First-principles data

K2ReBr2Cl4 (space group C2/m) by r2SCAN+rVV10 -> energy offset ΔE to the next same-spin valence band 0.16 eV
LaHgO2Cl (space group P21/m) by HSE06 -> calculated VBM–CBM gap 4.24 eV
Ba2Ag3In (space group Cm) by r²SCAN (remark: metallic, and in good metals electrons carry most of the heat) -> electronic heat conductivity λ_e at 300 K by the Wiedemann–Franz–Lorenz law 10 W/(m·K), bulk modulus divided by modulus of rigidity 2.75, speed of longitudinal sound waves 2.74 km/s, transverse wave speed c_T 1.36 km/s, average sound speed v_avg 1.52 km/s, Θ_D 147 K, minimal lattice thermal conductivity (k_min) 0.32 W/(m·K)
CdNpO4 (space group Cmmm) by r²SCAN -> formation energy from the elements -2.48 eV/atom
Rb3Sr2RuO6 (space group C2/m) by r2SCAN shifted to the HSE06 gap -> refractive index at 8° from [001] at a wavelength of 589 nm 2.04, 589 nm index of refraction with vibration direction approximately normal to (100) 2.08, RI at 589 nm (along b) 2.09
Ti12Al3Sb (titanium aluminum antimonide) (space group No. 47) by r²SCAN -> magnetization 0.57 T, spin polarization P at the Fermi energy 38 %
Ru2Si (ruthenium silicide) (space group No. 12) by HSE06 -> calculated VBM–CBM gap 0.00 eV
Sr-Ni-Au-In compound Sr2NiAuIn4 (space group No. 38) by r²SCAN (remark: metallic, and in good metals electrons carry most of the heat) -> bulk modulus divided by modulus of rigidity 1.87, speed of longitudinal sound waves 3.40 km/s, transverse wave speed c_T 1.90 km/s, average sound speed v_avg 2.11 km/s, Θ_D 216 K, minimal lattice thermal conductivity (k_min) 0.47 W/(m·K)
GaSc4SiN2 (space group No. 187) by r²SCAN -> spectral width of the indefinite-permittivity range 0.16 eV, average interband dielectric loss factor ε″ over the 800–2500 nm band 26
Er2Ru2O7 (erbium ruthenium oxide) (space group No. 227) by r²SCAN -> m_e* (DOS) 1.2 m0, effective density of states for electrons at T = 300 K 3.2e+19 per cm³, energy difference from the first conduction band to the next with the same spin 0.28 eV, m_h 2.0 m0, m_h* (DOS) 1.9 m0, N_V (300 K) 6.5e+19 per cm³
Sr-Mg-Zn compound Sr2Mg3Zn (space group No. 166) by r²SCAN -> intraband plasma frequency 4.49 eV, root mean square (RMS) electron velocity on the Fermi surface 5.35 ×10⁵ m/s, ρλ 14.7 ×10⁻¹⁶ Ω m², smallest intraband plasma frequency 4.46 eV, largest intraband plasma frequency 4.56 eV, resistivity–mean free path product along the best axis 14.5 ×10⁻¹⁶ Ω m²
Rb2HgCl2F2 (space group I4/mmm) by r2SCAN+rVV10 -> conduction-band effective mass parallel to the ab plane 0.67 m0, effective electron mass in the c direction 0.44 m0
LiPdGaF6 (lithium palladium gallium fluoride) (space group No. 163) by r²SCAN -> bulk modulus divided by modulus of rigidity 2.23, speed of longitudinal sound waves 5.32 km/s, transverse wave speed c_T 2.82 km/s, average sound speed v_avg 3.15 km/s, Θ_D 417 K, minimal lattice thermal conductivity (k_min) 1.2 W/(m·K)
K2Cu2USe4 (space group C2/m) by r2SCAN+rVV10 -> U-site μ_spin magnitude (incl. SOC) 1.89 Bohr magnetons
La4AsSe2S (space group No. 10) by r2SCAN+rVV10 -> average volume per atom 27.7 Å³/atom
WCs2OF5 (space group No. 107) by HSE06 -> calculated VBM–CBM gap 3.15 eV
BaMgS2 (space group Pmmn) by r2SCAN+rVV10 -> first-order pressure coefficient of the electronic gap -24.2 meV/GPa, calculated dE_g/d ln V 1.31 eV, calculated volume deformation potential of the minimum direct band gap 1.31 eV, bulk modulus of elasticity 54.2 GPa
La3Pd7As4 (lanthanum palladium arsenide) (space group No. 12) by r²SCAN -> average interband dielectric loss factor ε″ over the 800–2500 nm band 25
KBa2AcS4 (potassium barium actinium sulfide) (space group No. 10) by r2SCAN+rVV10 -> formation energy from the elements -2.28 eV/atom
C5H12ClNO2 (space group No. 4) by r2SCAN+rVV10 -> CBM effective mass 6.00 m0
In2GeI8 (space group No. 12) by r2SCAN+rVV10 -> mean In Bader volume 21.5 Å3, mean Ge Bader volume 19.4 Å3, mean I Bader volume 49.0 Å3
Y3Ni3Si (yttrium nickel silicide) (space group No. 12) by r²SCAN -> formation energy from the elements -0.54 eV/atom
Zr2AlSi2 (zirconium aluminum silicide) (space group No. 15) by r²SCAN -> reflectivity (450 nm) 49 %, reflectivity (550 nm) 49 %, reflectivity (633 nm) 50 %, reflectivity (650 nm) 51 %
LaNiAs2 (space group I-4m2) by r²SCAN -> DOS(E_F) 0.41 per eV per atom
Ba2B6O13H4 (space group No. 4) by r2SCAN shifted to the HSE06 gap -> n_∞ 1.64, optical dielectric constant 2.68, refractive index at 589 nm 1.65, birefringence Δn at long wavelengths 0.034, birefringence value (Δn) at λ = 589 nm 0.035, ν_d 83
Zr6RhCu5 (space group Cmmm) by r²SCAN -> average net Bader charge per Zr atom 1.33 e, average net Bader charge per Rh atom -1.93 e, average net Bader charge per Cu atom -1.21 e
Ba3ZnSb2O9 (space group P63/mmc) by r²SCAN -> Sb quadrupolar coupling magnitude 23.1 MHz, highest Sb NQR frequency 6.92 MHz
ZrTi2O6 (zirconium titanium oxide) (space group No. 1) by r²SCAN -> calculated direct band gap 3.16 eV
4Hb-TaS2 by r2SCAN+rVV10 -> number of 5d electrons per tantalum atom in filled states 3.8, number of 3p electrons per sulfur atom in filled states 4.4, occupied S 3p band centre relative to E_F -3.75 eV
Ni-Pd-Al compound NiPdAl2 (space group No. 123) by r²SCAN -> average net Bader charge per Ni atom -1.89 e, average net Bader charge per Pd atom -1.73 e, average net Bader charge per Al atom 1.81 e
Y2Ru2Ge2C (space group C2/m) by r²SCAN -> modulus of elasticity in shear 64.5 GPa, tensile modulus 165 GPa, ν 0.28, volumetric mass density 7.30 g/cm³, bulk modulus of elasticity 126 GPa, A^U 0.55
SrMgBe2F8 (strontium magnesium beryllium fluoride) (space group No. 12) by r²SCAN -> formation energy from the elements -3.77 eV/atom